First-principles data

compound; case; method; remark; d_min(Ru–Al) [Å]; longest Ru–Al bond length [Å]; lower end of the Ru–Ru bond-length range [Å]; largest bonded Ru–Ru distance [Å]; Ru(surface)-Si(adsorbate) bond distance [Å]; Ru(surface)-I(adsorbate) bond distance [Å]
pristine RuAl(110); "surface Ru atom (bonded to 6 Al and 4 Ru, and to Si and I of the adsorbate; 0.2 Å above the adsorbate-free surface's top heavy atom) beside reacted SiH2I2 (split into SiH (on Ru), H (on Ru), I (on Ru) and I (on Al and Ru)), adsorption density 1.00 nm⁻²"; r2SCAN+rVV10; other products may be lower; 2.60; 2.76; 2.98; 3.14; 2.29; 2.72